DFT results

Task: estimate the G0W0@r2SCAN, with spin-orbit coupling where it matters, at 300 K result for orthorhombic NaTaO3 [Pnma].
Answer: density-of-states mass of the electrons by G0W0 0.61 mₑ

Q: What does G0W0@r2SCAN, with spin-orbit coupling where it matters, at 300 K give for orthorhombic Ag2CdSiS4 [Pna21, no. 33]?
A: The density-of-states mass of the electrons by G0W0 is 0.22 mₑ.

Task: estimate the G0W0@r2SCAN, with spin-orbit coupling where it matters, at 300 K result for orthorhombic GaSbTe [Pnma, no. 62].
Answer: density-of-states mass of the electrons by G0W0 0.49 mₑ

Q: What does G0W0@r2SCAN, with spin-orbit coupling where it matters, at 300 K give for orthorhombic BaSrZr2O6 [Cmmm, no. 65]?
A: The density-of-states mass of the electrons by G0W0 is 0.67 mₑ.